Computed values

cubic thorium mononitride (ThN) (space group No. 225), lattice parameters set to ScN values | HSE06 | theoretical energy gap: 0.00 eV